{"formula": "amorphous Si2N2O surface terminated with 1.7 NH2, 3.4 OH and 3.4 NH groups per nm²", "case": "SiHCl3 adsorbed, lateral cell area: 1.18 nm²", "xc": "rev-vdW-DF2//r²SCAN+rVV10", "remark": "not checked against measurements; includes a surface proton's move; one patch of a glass that a learned potential made; the slab has a lower form", "adsorption energy for molecular (undissociated) adsorption, negative if favorable [eV]": -0.46}
{"formula": "gas-phase dissociative electron attachment e⁻ + TMCTS → C4H15O4Si4 (SMILES C[Si]1O[SiH](C)O[SiH](C)O[SiH](C)O1) + H⁻", "case": "parent molecule: 2,4,6,8-tetramethylcyclotetrasiloxane", "xc": "B2GP-PLYP-D3(BJ)//ωB97X-D3(BJ)", "remark": "not checked against measurements", "thermodynamic threshold (T = 0 K) [eV]": 3.45}
{"formula": "(110)-oriented molybdenum with a clean surface", "case": "etch step XeF2(g) → F (on 2 Mo) + XeF (on 2 Mo) (XeF2 breaking its Xe-F bond), lateral cell area of 1.12 nm²", "xc": "RPBE//r²SCAN+rVV10", "remark": "not checked against measurements", "reaction energy from the separated reactants to the product [eV]": -2.77}
{"formula": "low-density a-InGaZnO4 (ρ = 5.53 g/cm³)", "case": "O atom (bonded to 2 In and 2 Zn at 2.01 to 2.16 Å), defect-free, melt-quenched sample 1", "xc": "r²SCAN with semicore states", "remark": "such values missed their lab check; a learned potential made the glass", "nuclear quadrupole coupling constant C_Q of ¹⁷O [MHz]": -3.69}
{"formula": "amorphous SiO2 surface with 4.1 fluorine atoms per square nanometer", "case": "etch step (*O)2SiF2 + H2O(g) → (*O)SiF2(OH) + *OH (H2O breaking the Si-O back bond), fourfold-coordinated Si, initially 1.56/1.58 Å from its F neighbors and 1.60/1.61 Å from its O neighbors, 1.61 Å bond dissociates, 1.45 nm² simulation cell", "xc": "HSE06-D3(BJ)//r²SCAN+rVV10", "remark": "not checked against measurements; one patch of a glass that a learned potential made; one site of one small amorphous model; the surface is metastable, as it has a lower form", "E_ads = E(surface + reactant) − E(surface) − E(reactant) [eV]": -0.30, "reaction energy from separated reactants to product [eV]": -0.05, "energy change on forming the product from the separated reactants at the most favourable site identified [eV]": -0.27}
{"formula": "bulk SnO2 (P42/mnm) in which Ti substitutes for 6.25 mol% of the Sn (dopant density 1.7×10²¹ cm⁻³)", "case": "neutral dopants in a periodic supercell, undoped r2SCAN lattice parameters, without SOC", "xc": "r²SCAN", "remark": "not checked against measurements", "electron–dopant scattering potential (rms matrix element × cell volume) for states 0.82 Å⁻¹ apart and 1.90 eV from the band edge [eV Å³]": 75}
{"formula": "dissociative electron capture by gaseous CHF=CH to yield C2HF and H⁻", "case": "parent molecule: 2-fluorovinyl radical", "xc": "PBE0-D3(BJ)//ωB97X-D3(BJ)", "remark": "not checked against measurements", "thermodynamic threshold (T = 0 K) [eV]": 1.59}
{"formula": "CHNH(a) → CH(a) + NH(a), HfN(100), Hf/N termination", "xc": "r²SCAN+rVV10//rev-vdW-DF2", "remark": "not checked against measurements; the program warned about an electronic state", "reaction energy with each species adsorbed separately [eV]": 0.79}
{"formula": "gas-phase reaction [LaPh3]2 → 2 LaPh3", "xc": "ωB97M-V//PBE0-D3(BJ)", "remark": "not checked against measurements", "ΔH_diss(298 K) [kJ mol⁻¹]": 287.5, "reaction Gibbs free energy at 298 K and 1 bar [kJ mol⁻¹]": 212, "reaction Gibbs free energy at 500 K and 1 bar [kJ mol⁻¹]": 159, "reaction Gibbs free energy at 700 K and 1 bar [kJ mol⁻¹]": 107}
{"formula": "surface reaction cyclo[CH2CH2CH2CH2CH2CH2CHCH]* → cyclo[CH2CH2CH2CHCH2CH2CHCH]* + H* on a θ-CuAl2(001) surface terminated by Al", "xc": "harmonic transition-state theory on r²SCAN+rVV10//rev-vdW-DF2", "remark": "the same calculation in rev-vdW-DF2 missed its lab check on barriers", "log₁₀ of the forward rate constant k_f (s⁻¹) at 200 °C": -6.6, "log₁₀ of the forward rate constant k_f (s⁻¹) at 300 °C": -3.3, "log₁₀ of the forward rate constant k_f (s⁻¹) at 400 °C": -1.0, "log10 of the reverse rate coefficient in s⁻¹ per surface site at 300 °C, for unit coverages of the reacting species": 2.2, "log10 of the reaction probability per gas-surface collision at 300 °C": -9.6}
{"formula": "reaction CoCp(CO)2* + H* → Co(CO)2* + CpH* on Co/Si-terminated CoSi(100)", "xc": "rev-vdW-DF2", "remark": "this method missed its lab check; only an estimate, as no saddle converged", "reaction barrier referenced to the separately adsorbed reactants [eV]": 1.15}
{"formula": "ligand redistribution SiCl4(g) + BH3(g) → SiHCl3(g) + BH2Cl(g)", "xc": "transition-state theory with Eckart tunneling on PW6B95-D3(BJ)//ωB97X-D3(BJ)", "remark": "not checked against measurements", "log10 k at 100 °C (high-pressure limit, k in cm³ molecule⁻¹ s⁻¹)": -19.8, "log10 k at 200 °C (high-pressure limit, k in cm³ molecule⁻¹ s⁻¹)": -18.3, "log10 k at 300 °C (high-pressure limit, k in cm³ molecule⁻¹ s⁻¹)": -17.3, "log10 k at 400 °C (high-pressure limit, k in cm³ molecule⁻¹ s⁻¹)": -16.6}
{"formula": "the reaction Mo(NH)(CO)* → Mo(NH)* + CO* on Mo/N-terminated β-Mo2N(001)", "xc": "harmonic transition-state theory on RPBE//rev-vdW-DF2", "remark": "the program warned about an electronic state; an earlier saddle may be higher", "log10 of the reverse rate coefficient in s⁻¹ per surface site at 300 °C, for unit coverages of the reacting species": 9.7}
{"formula": "gaseous BMe2(NMe2)⁺", "case": "doublet, cation of: (dimethylamino)dimethylborane", "xc": "ωB97X-D3(BJ)", "net Hirshfeld charge on the B atom [e]": 0.27, "q_Hirshfeld per Me ligand [e]": 0.05, "NMe₂ fragment Hirshfeld charge [e]": 0.62, "Hirshfeld spin population ρ_spin(B)": 0.04, "Hirshfeld spin population of each methyl group bound to the central atom": 0.04, "Hirshfeld spin population of the NMe2 group": 0.88}
{"formula": "SiHCl adsorbate on a Sc/Si-terminated ScSi(010) slab (bulk axes c < a < b)", "xc": "RPBE//rev-vdW-DF2", "remark": "the same calculation in rev-vdW-DF2 missed its lab check; some starts fell apart, so it may be short-lived", "energy of formation from SiH4(g), HCl(g) and H2(g) [eV]": -1.29}
{"formula": "gas-phase fragmentation of In(SH) into atomic indium and SH", "xc": "CCSD(T)//ωB97X-D3(BJ)", "remark": "not checked against measurements", "BDE(0 K) [eV]": 3.19}